solid Hg(C9H18NS2)2 (C9H18NS2 has SMILES CC(C)CN(CC(C)C)C(=S)[S-]), molecular crystal, space group C2/c, Z = 4 in the primitive cell
functional: rev-vdW-DF2
mean bond length ⟨d(Hg–S)⟩: 2.622 Å
intermolecular d_min(H···H): 2.10 Å
closest intermolecular S···H contact: 3.00 Å
closest intermolecular C···H contact: 2.88 Å
closest intermolecular Hg···S contact: 3.68 Å